Simulation summary

formula	space group	case	experiment	theory	heat of formation [eV/atom]
Mg(BF4)I	P42/ncm, No. 138	-	-	DFT-r2SCAN	-2.82
NaYIn2F6	Fm-3m, No. 225	-	-	DFT-PBE	-2.80
Ba5Ru2O9Br2	P63/mmc, No. 194	-	-	r²SCAN+rVV10	-2.34
TlSnI3	R3c, No. 161	-	-	DFT-r2SCAN	-0.60
defect pyrochlore CsW2O6	-	-	-	DFT-r2SCAN	-2.35
Li2PtBr6	P-31m	-	-	HSE06+D3	-0.96
delafossite LuAgO2	-	-	-	r²SCANh	-2.49
K2PtBr6	P21/c, No. 14	-	K2PtBr6 (Fm-3m): formation enthalpy -1040 kJ/mol, or -1.198 eV/atom (single crystal, 298 K)	r²SCAN+rVV10	-1.15
AgP2O6	Pbam	-	-	DFT-r2SCAN	-1.78
Ag2PdCl6	Fm-3m	-	-	HSEsol	-0.37
CsCuO2	Cmcm, No. 63	-	-	r²SCAN+U	-1.22
CsCoO2	P21, No. 4	-	-	r²SCAN+U	-1.35
ZnSbF7	Imma, No. 74	-	-	DFT-r2SCAN	-2.51
Li3CrH5	Cm, No. 8	-	-	DFT-r2SCAN	-0.28
RaSr2Bi2	Pnma, No. 62	-	-	r²SCAN+rVV10	-1.07
CsLiFe2O4	P21	-	-	DFT-r2SCAN	-1.78
SrAgSb	P63/mmc, No. 194	treated as non-magnetic	-	DFT-r2SCAN	-0.88
YAs2P3	P21/m, No. 11	-	-	DFT-r2SCAN	-0.52
Ba2CrO4	Cmce, No. 64	-	-	r²SCAN+U	-2.71
YPdGa2	Cmcm, No. 63	-	-	DFT-r2SCAN	-0.86
Hf3Zr2NiSn3	P63/mcm, No. 193	-	-	DFT-r2SCAN	-0.52
Na2TiGeO5	P4/nmm	-	-	DFT-PBE	-2.22
UCu2Ge2	I4/mmm	-	-	DFT-PBE	-0.19
InAs	-	-	formation enthalpy -58.6 kJ/mol (298 K)	DFT-PBE	-0.24